[r2SCAN's bands fitted to HSE06's (with spin-orbit coupling)] ZnCu2SiTe2Se2 (C2, No. 5), temperature: 600, bands: hse06, doping: 19: band gap (+) or band overlap (−) of the band structure used, in HSE06 with SOC = 1.24 eV
[r2SCAN's bands fitted to HSE06's (with spin-orbit coupling)] stannite HgCu2GeTe4, temperature: 900, bands: hse06, doping: 19: band gap (+) or band overlap (−) of the band structure used, in HSE06 with SOC = 0.23 eV
[r2SCAN's bands fitted to HSE06's (with spin-orbit coupling)] Mg5CdS6 (C2/m): band gap (+) or band overlap (−) of the band structure used, in HSE06 with SOC = 3.06 eV
[r2SCAN's bands fitted to HSE06's (with spin-orbit coupling)] InZn2AgSe4 (I-42m, No. 121), temperature: 900, bands: hse06, doping: 19: band gap (+) or band overlap (−) of the band structure used, in HSE06 with SOC = 1.40 eV
[r2SCAN's bands fitted to HSE06's (with spin-orbit coupling)] TiAg2Cs2S4 (P4_2/mcm, No. 132): band gap (+) or band overlap (−) of the band structure used, in HSE06 with SOC = 2.38 eV
[r2SCAN's bands fitted to HSE06's (with spin-orbit coupling)] SnGa4Sb2Se (I-42m, No. 121), temperature: 600, bands: hse06, doping: 19: band gap (+) or band overlap (−) of the band structure used, in HSE06 with SOC = 0.58 eV
[r2SCAN's bands fitted to HSE06's (with spin-orbit coupling)] GaLa3O6 (Cmc2_1, No. 36), temperature: 300, bands: hse06, doping: 19: band gap (+) or band overlap (−) of the band structure used, in HSE06 with SOC = 5.47 eV
[r2SCAN's bands fitted to HSE06's (with spin-orbit coupling)] ZnCd4S5 (R3m, No. 160): band gap (+) or band overlap (−) of the band structure used, in HSE06 with SOC = 2.22 eV